According to r2SCAN, MoRe2B6 (Cmcm) (element: B) has an average B 1s screening shift of -0.07 eV.
At the r2SCAN level, B$_6$MoOsRe (Ama2) (element: B) shows an average B 1s screening shift of -0.05 eV.